Q: What does B3LYP-D4/C-PCM give for the intermediate in the aqueous cleavage of the Si-O bond of Si(CH3)(OH)2-OSiH3 (a cluster model of a low-k organosilicate) by H3PO4 (2 further explicit waters, etchant at 1 mol/L, associative path; at this point: adduct)?
A: The length of the Si–O bond to the leaving group is 1.644 Å.

Task: estimate the B3LYP-D4/C-PCM result for the intermediate in the aqueous cleavage of the Si-O bond of Si(C6H5)(OH)2-OSiH3 (a cluster model of a low-k film or a silane's monolayer) by OH⁻ (3 further explicit waters, etchant at 1 mol/L, associative path; at this point: adduct).
Answer: length of the Si–O bond to the leaving group 1.815 Å

Q: What does B3LYP-D4/C-PCM give for the second transition state for cleavage of the Si–O bond in the SiO2 cluster model SiF3-OSiH3 by HF2⁻ in water (2 further explicit waters, etchant at 1 mol/L, associative path; at this point: Si-F forms and H transfer)?
A: The length of the Si–O bond to the leaving group is 1.673 Å, the imaginary frequency magnitude is 104 cm^-1, the d(Si–F) of the forming bond is 2.263 Å and the angle of the bond being formed to the leaving-group bond is 180 degrees.

Q: What does B3LYP-D4/C-PCM give for the second transition state in the aqueous cleavage of the Si-O bond of Si(CH3)2F-OSiH3 (a cluster model of a low-k organosilicate) by water (3 further explicit waters, in pure water, associative path; at this point: H transfer)?
A: The length of the Si–O bond to the leaving group is 1.805 Å and the imaginary frequency magnitude is 371 cm^-1.

Task: estimate the B3LYP-D4/C-PCM result for the fourth transition state (TS4) of OH⁻ attack on the Si-O bond of the SiO2 model cluster SiF3-OSiH3 in water (6 further explicit waters, etchant at 1 mol/L, associative path; at this point: H transfer).
Answer: length of the Si–O bond to the leaving group 1.861 Å and imaginary frequency magnitude 577 cm^-1

Q: What does B3LYP-D4/C-PCM give for the intermediate in the aqueous cleavage of the Si-O bond of Si(OH)3-OCH3 (a cluster model of deposited SiO2) by water (helped by H3PO4) (3 further explicit waters, etchant at 1 mol/L, associative path; at this point: adduct)?
A: The length of the Si–O bond to the leaving group is 1.903 Å.

Task: estimate the ωB97X-D3(BJ) result for the gas-phase conversion of Si(OCH3)4 to SiBr(OCH3)3 via protonolysis by HBr with release of CH3OH.
Answer: length of the reacting Si–O bond in the first reactant 1.63 Å, BO_Mayer(Si–O) of the reacting bond in reactant 1 1.21, first reactant's Hirshfeld charge on silicon 0.55 e, bond distance d(H–Br) (reactant 2, reacting bond) 1.42 Å and second-reactant Mayer bond order for the H–Br bond that undergoes reaction 0.99

Task: estimate the B3LYP-D4/C-PCM result for the second intermediate in the aqueous cleavage of the Si-O bond of Si(OH)3-OH by H3PO4 (1 further explicit water, etchant at 1 mol/L, associative path; at this point: adduct).
Answer: length of the Si–O bond to the leaving group 2.107 Å

Task: estimate the B3LYP-D4/C-PCM result for the fourth transition state in the aqueous cleavage of the Si-O bond of SiF3-OGa(OH)2(H2O) (a cluster model of a silicate of Ga) by acid hydrolysis with H3O⁺ (3 further explicit waters, etchant at 1 mol/L, associative path; at this point: Si-O breaks and H transfer).
Answer: length of the Si–O bond to the leaving group 2.716 Å and imaginary frequency magnitude 108 cm^-1

Task: estimate the B3LYP-D4/C-PCM result for the fourth transition state in the aqueous cleavage of the Si-O bond of Si(OH)2F-OSi(OH)3 (a cluster model of SiO2) by HF (1 further explicit water, etchant at 1 mol/L, associative path; at this point: Si-O breaks).
Answer: length of the Si–O bond to the leaving group 2.222 Å and imaginary frequency magnitude 136 cm^-1

Q: What does B3LYP-D4/C-PCM give for the first intermediate in the aqueous cleavage of the Si-O bond of Si(OH)3-OB(OH)2 (a cluster model of borosilicate glass) by HF with H3PO4 (3 further explicit waters, etchant at 1 mol/L, its parts already together, associative path; at this point: adduct)?
A: The length of the Si–O bond to the leaving group is 1.650 Å, the Si–F distance to the incoming group is 1.696 Å and the ∠(new ligand–central atom–leaving group) is 95 degrees.

Task: estimate the B3LYP-D4/C-PCM result for the first intermediate in the aqueous cleavage of the Si-O bond of Si(OSiH3)(OH)F-OSiH3 (a cluster model of SiO2) by HF with HCl (3 further explicit waters, etchant at 1 mol/L, its parts already together, associative path; at this point: adduct).
Answer: length of the Si–O bond to the leaving group 1.654 Å